{"formula": "gaseous Ni(CH3N(CH3)NH)(tmeda)Cl", "case": "tmeda: tetramethylethylenediamine", "xc": "ωB97X-D3(BJ)", "remark": "a ground state's spin is unsure", "magnitude of the dipole moment [D]": 6.57}
{"formula": "amorphous indium gallium zinc oxide with an atomic ratio of In:Ga:Zn = 2:1:1", "case": "Ga atom (bonded to 5 O; 2.50 Å from the defect) at interstitial H (charge +1; as a hydroxyl; nearest metals In at 2.5 Å, In at 2.5 Å, Ga at 2.5 Å, Ga at 2.5 Å and In at 2.9 Å)", "xc": "LAK on r2SCAN geometries", "remark": "such values missed their lab check; a learned potential made the glass", "⁷¹Ga quadrupole coupling C_Q (eQV_zz/h) [MHz]": -19.3}
{"formula": "amorphous indium-gallium oxide (2:1 In:Ga)", "case": "48 In atoms, non-defective cell, melt-quench realization 7", "xc": "r2SCAN", "remark": "not checked against measurements; a learned potential made the glass", "mean initial-state ΔE_B(In 1s) for the 13 sites with In–O coordination number 5 (zero at the mean of all In sites) [eV]": 0.01, "mean initial-state ΔE_B(In 1s) for the 32 sites with In–O coordination number 6 (zero at the mean of all In sites) [eV]": -0.01}
{"formula": "otherwise clean Si0.5Ge0.5(001)(2×1) of an unrelaxed epilayer lattice-locked to silicon, −2.0% biaxial strain", "case": "reaction SiHCl* → SiCl* + H* (decomposition of an adsorbed fragment; the group's H moves to a surface Ge atom that is bonded to its site) bridging neighbouring atoms of two dimers in one row (Si and Si), 2.36 nm² surface cell", "xc": "RPBE//r2SCAN+rVV10", "remark": "not checked against measurements; one random arrangement of the alloy; the reference surface relaxed to a lower form", "ΔE_rxn [eV]": 0.20, "best-site reaction energy to the product, among the sites sampled [eV]": 0.08}
{"formula": "amorphous indium-gallium oxide (1:2 In:Ga)", "case": "Ga atom (neighbours O at 1.83, 1.87, 1.89 and 2.24 Å; H at 1.72 Å; nearest metal Ga at 2.85 Å; 1.72 Å from the defect) at an O vacancy holding one H (charge -1; as H on metal; the missing O was bonded to 1 In and 3 Ga; nearest metals Ga at 1.7 Å, Ga at 1.9 Å, Ga at 2.2 Å, In at 2.5 Å and Ga at 3.4 Å)", "xc": "LAK on r2SCAN geometries", "remark": "such values missed their lab check; a learned potential made the glass; it may ionize in a larger cell; metals trap two of the electrons, and in HSE06 such forms are almost never as stable as charge +1", "⁷¹Ga quadrupole coupling C_Q (eQV_zz/h) [MHz]": -29.1, "electric field gradient asymmetry parameter": 0.36}
{"formula": "reaction Al(Me-amd)I* → AlI* + Me-amd* on Al-terminated Ni2Al3(10-11)", "case": "Me-amd: N,N'-dimethylacetamidinate", "xc": "rev-vdW-DF2", "TS Al···N distance (bond cleavage) [Å]": 2.63, "imaginary frequency of the transition state (magnitude, rigid slab) [cm-1]": 106, "net charge on the adsorbate at the saddle point (Bader partitioning) [e]": -1.40, "zero-point energy correction to the forward activation energy [eV]": 0.01}
{"formula": "hydrogen-doped anatase TiO2 (I41/amd), 1.56% O-site substitution, 9.1×10²⁰ cm⁻³", "case": "periodically repeated neutral dopants, lattice constants fixed at the undoped r2SCAN values, no SOC", "xc": "LAK on r2SCAN geometries", "remark": "the same calculation in HSE06 missed its lab check", "calculated energy gap change of the dopant-free host with an equal number of excess electrons in a homogeneous neutralizing background [eV]": 0.041, "electron optical effective mass (undoped host, same electron concentration, jellium background) [m₀]": 0.906, "unscreened Drude plasma energy with the dopants replaced by jellium at the same free-electron density [eV]": 1.18}
{"formula": "zinc-blende CSi", "case": "Sc incorporated on the Si sublattice, net magnetization 1 μB (q = 0), 0 μB (q = -1)", "xc": "HSE06 + one-dimensional multiphonon theory", "remark": "other routes probably dominate; such values missed their lab check badly, and real capture can be far faster", "direct MPE electron capture cross section at 300 K (initial charge 0) [cm²]": 1.3e-20, "direct MPE electron capture cross section at 150 K (initial charge 0) [cm²]": 5.9e-21, "direct MPE electron capture cross section at 450 K (initial charge 0) [cm²]": 4.2e-20, "direct multiphonon rate coefficient for electron capture at T = 300 K into the defect with initial charge q = 0 [cm³/s]": 2.7e-13, "apparent activation energy for thermally activated electron capture, from σ_n(T) near 300 K, capture at charge 0 [eV]": 0.06}
{"formula": "polar orthorhombic (Pca21) HfO2 with Sr on 3.12% of the cation sites and W on 3.12% of the cation sites", "case": "stress-free, one quasi-random Hf30SrWO64 cell, single domain, axis 1 the long one and 3 along the polarization as counted from fluorite", "xc": "r2SCAN", "remark": "not checked against measurements", "piezoelectric coefficient d33 [pm/V]": -1.8, "piezoelectric coefficient d31 [pm/V]": -6.6, "piezoelectric coefficient d32 [pm/V]": -1.4, "piezoelectric coefficient d15 [pm/V]": -4.4, "piezoelectric coefficient d24 [pm/V]": 7.0, "d33,f piezo coefficient of a clamped thin film (c-axis direction) [pm/V]": -3.82}
{"formula": "O-site F dopant in a-Ga2O3", "case": "O site, originally CN = 3 with r(O–Ga) = 1.86, 1.86, 1.91 Å", "xc": "HISS", "remark": "a learned potential made the glass; not checked against measurements; one site in one model", "Fermi level, counted upwards from the conduction band minimum, at which the ion takes two electrons and parts into a neutral O vacancy and a distant ion (charge +1) [eV]": -0.72}
{"formula": "HfO2", "sg": "Pca21", "case": "Sr on Hf's site next to interstitial H, charge 0, spin 1/2, about C1 symmetry, nucleus: H with 1 O at 0.97 Å, 1 Sr at 2.41 Å and 1 Hf at 2.48 Å, part of the defect, 3.54 Å from the atom with the most spin", "xc": "HSE06", "remark": "this charge is never the stable one; the electron may be partly the host's own", "¹H HFC A_xx (principal value of smallest magnitude) [MHz]": -1.08, "¹H A-tensor principal component of second-largest magnitude [MHz]": -1.49, "¹H A-tensor principal component of greatest magnitude [MHz]": 2.55}
{"formula": "Y-doped InP (F-43m, 6.25% of In sites substituted, 1.2×10²¹ cm⁻³)", "case": "neutral dopants in a periodic supercell, lattice constants fixed at the undoped r2SCAN+rVV10 values, without SOC", "xc": "TASK on r2SCAN geometries", "remark": "not checked against measurements", "number of delocalized host-band carriers per dopant atom": 0.00}
{"formula": "a-Al2O3 between two Mo(110) contacts (6.2 extra O/nm²)", "case": "O atom (bonded to 2 Al at 1.81 to 1.84 Å and 1 Mo at 2.16 Å; 2.7 Å from the defect's centre; 1.9 Å into the amorphous Al2O3 from the electrode's outer plane) at interstitial O (1.1 Å outside the electrode's outer plane) in a stack", "xc": "r2SCAN ΔSCF", "remark": "atoms' shifts narrowly missed their lab check; one small model of the interface; the stack has a lower, rebuilt form; the shift's zero is unsure by a few tenths of an eV", "O 1s BE shift (reference: mean peak position in defect-free amorphous Al2O3, 3–5.5 Å from the metal) [eV]": -1.51}
{"formula": "gaseous Hf(SiH3)(NMe2)3", "case": "name: tris(dimethylamido)(silyl)hafnium", "xc": "binary-encounter-Bethe (BEB) theory on G0W0 levels//ωB97X-D3(BJ)", "remark": "not checked against measurements", "total cross section for ionization by electron impact at 70 eV [Å²]": 36.2, "total cross section for ionization by electron impact at 100 eV [Å²]": 34.7, "total cross section for ionization by electron impact at 200 eV [Å²]": 27.0, "total cross section for ionization by electron impact at 500 eV [Å²]": 15.6, "total cross section for ionization by electron impact at 1000 eV [Å²]": 9.42}
{"formula": "(2×1)-reconstructed Si(100) surface with each dimer atom capped by a single Br", "case": "etch step (*Si)2(*SiBr)SiBr + HF(g) → (*Si)2SiBrF + *SiHBr (HF breaking the Si-Si dimer bond), 1.18 nm² surface cell", "xc": "HSE06-D3(BJ)//r2SCAN+rVV10 with a ωB97M-V cluster correction", "remark": "not checked against measurements", "E_ads = E(surface + reactant) − E(surface) − E(reactant) [eV]": -0.13, "reaction energy from separated reactants to product [eV]": -0.31}
{"formula": "clean AlN(10-10) surface", "case": "ordered monolayer of the phosphonic acid C11H25O4P (R-PO(OH)2 → RPO3H* + H*, R = 11-hydroxyundecyl, H* on a surface anion), Γ = 3.24 molecules nm⁻², 1/cell", "xc": "rev-vdW-DF2", "remark": "this kind of calculation missed its lab check; protons moved, so the layer isn't quite the equation's product", "z_max(molecules) − z_max(uncoated surface), excluding H atoms [Å]": 12.0}